Simulation summary

With r²SCAN+SOC, we obtain for I substituting for Se in Ti5Se4 (I4/m) (1 in 12) a density of states N(E) averaged over approximately EF ± 0.4 eV of 0.716 states/eV per atom.
Calculations on lanthanum at the strontium position in SrCa2Zn2 (#12) (1 in 5) with vdW-DF2 (remark: doubtful: it includes the strain energy of another functional's geometry) yield a ΔE_sub of 0.12 eV.
Calculations on a neutral missing arsenic atom (4-fold site) in Al3B3P4As2 (#156) (48-atom cell, from the pure elements) with LDA (remark: doubtful: it includes the strain energy of another functional's geometry) yield a formation energy of 2.04 eV.
Calculations on AlIrCo4 (#216) with r²SCAN yield a mean atomic volume of 12.0 Å^3/atom.
With HSE06+D3(BJ), we obtain for Sc4C2F3 (#164) a calculated Eg of 0.00 eV.
With HSEsol, we obtain for a neutral missing iridium atom (site 2 of 3) in Sc2Ir5B4 (#69) (33-atom cell) a density of states N(E) averaged over approximately EF ± 0.4 eV of 0.268 states/eV per atom.
Calculations on the NbMoSi (10-10) surface (#189) (11.9 Å film) with TASK yield a calculated Eg of 0.00 eV.
With rVV10, we obtain for a sheet of SbBO3 (P-1) (1 layer) a conduction-band effective mass of 1.16 m_e.
Calculations on the (100) surface of LaIrGeN (P4/nmm) (12.1 Å film) with vdW-DF3-opt2 (remark: doubtful: it includes the strain energy of another functional's geometry) yield a γ_surf of 1.44 J m⁻².
With GGA-PBEsol, we obtain for a neutral S vacancy (site 2 of 2) in Zr2S3 (C2/m) (30-atom cell) a density of states N(E) averaged over approximately EF ± 0.4 eV of 0.406 states/eV per atom.
With r²SCAN+D3(BJ), we obtain for Cl substituting for S (site 3 of 3) in HfZrS3Te (P-3m1) (1 in 18) a lattice parameter along the a axis of 3.714 Å, a unit cell dimension c of 24.59 Å, a mean dopant-site bond length (CN = 3) of 2.694 Å and a relative change in mean atomic volume of -0.171 %.
Calculations on a neutral O vacancy (site 2 of 6) in CdZnSiO4 (Cm) (28-atom cell, from the pure elements) with r²SCAN (remark: doubtful: a reported test of magnetic order or of stability may not show what is said of it) yield a formation energy of 4.86 eV.